{"compound": "GaN (gallium(III) nitride)", "system": "fluorine at the nitrogen position neighboring a gallium vacancy defect (F_N–v_Ga), charge +1, spin 1, about Cs symmetry, nucleus: F with 3 Ga at 2.08 to 2.11 Å, part of the defect, 3.6 Å from the atom with the most spin", "method": "PBEsol on HSE06 geometries", "remark": "the ground state is unsure", "local spin population from Voronoi analysis [electrons]": 0.001}
{"compound": "baddeleyite-type hafnium dioxide", "system": "magnesium at the hafnium position neighboring an oxygen vacancy defect (Mg_Hf–v_O), charge +1, spin 1/2, on the O site with 3 Hf at a mean 2.08 Å, about C1 symmetry, nucleus: Hf with 7 O at 2.04 to 2.26 Å, 4.62 Å from the atom with the most spin", "method": "r²SCAN on HSE06 geometries", "remark": "this charge is never the stable one", "local spin population from Voronoi analysis [electrons]": 0.002}